Calculated properties

DFT-LDA predicts that rhombohedral VAl3O6 (vanadium aluminum oxide) [No. 146] (remark: doubtful: it includes the strain energy of another functional's geometry) has a formation energy of -3.1 eV atom⁻¹. DFT-LDA predicts that a sheet of W2SSe3 has a calculated smallest direct gap of 1.564 eV. DFT (PBEsol) predicts that cubic perovskite KMnF3 [Pm-3m] has a formation energy of -2.6 eV atom⁻¹. DFT (PBE) gives ε-W2C a DOS near EF (about ±0.2 eV) of 0.553 states/eV per atom.